{"formula": "gas-phase reaction HfMe4 + H2O → HfMe3(OH) + CH4", "xc": "transition-state theory on ωB97M(2)//PBE0-D3(BJ)", "remark": "not checked against measurements; a structure keeps a stray imaginary mode; the reactants first form a complex; the barrier from the reactants' complex may be much higher", "log10 of the pseudo-first-order rate constant in s⁻¹ at 100 Pa of co-reactant and 200 °C": 3.6, "log10 of the pseudo-first-order rate constant in s⁻¹ at 100 Pa of co-reactant and 300 °C": 3.5, "log10 of the pseudo-first-order rate constant in s⁻¹ at 100 Pa of co-reactant and 400 °C": 3.5}
{"formula": "a-InGaZnO₄ at a low density of 5.24 g/cm³", "case": "In atom (neighbours O at 2.10, 2.14, 2.16, 2.21, 2.32 and 2.33 Å; nearest metal In at 3.09 Å; 4.49 Å from the defect) at an O vacancy holding two H (charge +1; as two H on metals; the missing O was bonded to 2 In and 2 Zn; nearest metals In at 2.0 Å, In at 2.2 Å, Zn at 2.2 Å, Zn at 2.3 Å and Ga at 3.4 Å)", "xc": "r2SCAN", "remark": "a learned potential made the glass; this method's Ga and In couplings were 30 to 70% too small in two measured radicals; the isotropic part lacks core polarization; this form is never the stable one in HSE06", "¹¹⁵In isotropic hyperfine coupling constant [MHz]": -44.5, "smallest-magnitude principal value of the ¹¹⁵In hyperfine tensor [MHz]": -37.0, "principal hyperfine parameter Aii of ¹¹⁵In (second largest in magnitude) [MHz]": -47.4, "¹¹⁵In HFCC (largest-magnitude principal component) [MHz]": -49.1}
{"formula": "polar Pca2₁ Hf₀.₅Zr₀.₅O₂ with cation-site fractions of 12.5% La and 12.5% Nb", "case": "stress-free, one quasi-random Hf12Zr12La4Nb4O64 cell, uniform polarization reversal with oxygen crossing the cation planes, through Pbcm", "xc": "PBEsol", "remark": "the same calculation in r2SCAN+rVV10 missed its lab check; real films switch at far lower fields", "intrinsic Ec from the steepest slope of the path (forward) [MV/cm]": 13.1, "ideal coercive field from the steepest point of the switching energy profile, backward [MV/cm]": 13.2}
{"formula": "Mo self-diffusion along the Σ19 (116)[1-10] symmetric tilt grain boundary in bcc Mo", "xc": "PBEsol", "remark": "the same calculation in r2SCAN missed its lab check", "vacancy formation energy of Mo [eV]": 0.99, "energy required to form a Mo self-interstitial [eV]": 0.32}
{"formula": "tetragonal perovskite BTO", "case": "interstitial arsenic atom (Asᵢ), with the pure elements as reservoirs", "xc": "HSE06", "remark": "the perfect host is probably unstable at 0 K; a lower state may be missing; an unsure finite-size correction; not checked against measurements", "formation energy at the VBM for charge state +5 [eV]": -4.17}
{"formula": "amorphous Ga-Zn oxide (Ga:Zn = 1:2)", "case": "Zn atom (bonded to 4 O; 3.86 Å from the defect) at an O vacancy (charge +2; the missing O was bonded to 1 Ga and 2 Zn; nearest metals Zn at 2.5 Å, Zn at 2.5 Å, Ga at 2.9 Å, Ga at 3.1 Å and Ga at 3.4 Å)", "xc": "HSE06 on r2SCAN geometries", "remark": "such values missed their lab check; a learned potential made the glass; includes a lasting rearrangement of the glass", "C_Q(⁶⁷Zn) [MHz]": 28.9}
{"formula": "Pt(MeCp)Me3 adsorbed on hydroxylated monoclinic HfO2(-111), with 2.3 terminal OH and 2.3 bridging OH per nm²", "case": "coverage 0.76 per nm², intact", "xc": "HSE06-D3//r2SCAN+rVV10", "remark": "not checked against measurements", "adsorption energy (negative if bound) [eV]": -1.20}
{"formula": "the transition state of the gas-phase reaction CoCp2 + Si(NH2)4 → Co(NHSi(NH2)3)Cp + CpH", "case": "doublet path; second reactant: a molecular model of an amino group; surface modeled: silicon nitride", "xc": "ωB97X-D3(BJ)", "remark": "another of the model's groups binds in the highest saddle, which may lie too low", "length of the breaking Co–C bond [Å]": 3.10, "order of the breaking cobalt-carbon bond from Mayer analysis": 0.21, "length of the breaking H–N bond [Å]": 1.40, "order of the breaking hydrogen-nitrogen bond from Mayer analysis": 0.28, "length of the forming Co–N bond [Å]": 1.95, "Mayer bond order of the forming Co-N bond": 0.59}